DFT results

Q: What does DFT-PBE give for a neutral Al vacancy in MgAl2 [Fd-3m] (48-atom cell, Mg-rich) (remark: doubtful: it includes the strain energy of another functional's geometry)?
A: The E_f is 0.57 eV.

Q: What does PBE+D3(BJ) give for Bi on the Se site (Bi_Se) in β-indium monoselenide [P63/mmc, no. 194] (1 out of 16) (remark: doubtful)?
A: The c-axis length is 16.93 Å and the average distance from the dopant site to its 3 nearest neighbors is 2.894 Å.

Q: What does DFT-PBE give for the (110) surface of Hf [Fm-3m] (18.7 Å film)?
A: The calculated band-gap energy is 0.00 eV.
Experimentally, bulk Hf (phase not stated) has a band gap of 0 eV (a metal, no gap).

Task: estimate the DFT-PBEsol result for a neutral Y vacancy (4-fold site) in LaY2LuO6 [Pm] (30-atom cell).
Answer: maximum local spin moment 0.483 μ_B

Task: estimate the DFT-PBEsol result for Ga4AsN3 [P-43m, no. 215].
Answer: density 5.946 g/cm3, mean nearest-neighbour distance 2.053 Å, length of lattice vector a 4.799 Å, mean As–neighbor distance (4 nearest neighbors) 2.272 Å and mean N–neighbor distance (4 nearest neighbors) 2.022 Å

Q: What does DFT-r2SCAN give for the fluorite cadmium fluoride (111) surface (t_film = 9.5 Å)?
A: The E_vac − E_CBM is 4.62 eV.
Experimentally, CdF2 (fluorite, Fm-3m) has an electron affinity of 4 eV (single crystal, photoemission yield).

Task: estimate the r2SCAN+D3(BJ)-ATM result for normal spinel magnesium aluminate.
Answer: ΔH_f -3.29 eV per atom
When it is measured, the formation enthalpy is -2299.1 kJ/mol (spinel, 298.15 K, about 15% inversion).

Q: What does DFT-PBEsol give for a neutral missing O atom (Va_O) in CoV2O4 [Fd-3m, no. 227] (simulation box of 28 atoms) (remark: doubtful)?
A: The mean density of states in a window of roughly ±0.4 eV centred on E_F is 0.812 states/eV per atom, the degree of spin polarisation around E_F is -37.53 % and the maximum local spin moment is 2.123 μ_B.

Task: estimate the DFT-PBE result for ordered Mg0.5Zn0.5O [C2/m, no. 12].
Answer: ΔH_f -1.99 eV per atom

Task: estimate the r2SCAN+rVV10 result for a sheet of YCI [C2/m] (2 layers).
Answer: mean density of states in a window of roughly ±0.2 eV centred on E_F 0.299 states/eV per atom

Task: estimate the RPBE result for a 2D sheet of ordered Sn0.5Ge0.5Te0.75Se0.25.
Answer: calculated band-gap energy 0.81 eV

Task: estimate the DFT-PBE result for VAuZn2 [P4/mmm, no. 123] (remark: doubtful: it includes the strain energy of another functional's geometry).
Answer: ΔH_f -0.04 eV per atom